First-principles data

TASK run on missing O atom near the interface of noncrystalline SiO2 with the β-Ga2O3(-201) surface, within a-SiO2, 4.2 Å beyond interface 2, first shell of 2 Si (remark: one site in one model; shallow levels aren't counted) finished: stable charge with the Fermi level at the VBM of β-Ga2O3 = 2 e, stable charge with the Fermi level at the CBM of β-Ga2O3 = 0.00 e